crystal; space group; method; computed minimum direct energy gap [eV]
CuRhSnS₄; No. 74; DFT-HSE06; 1.60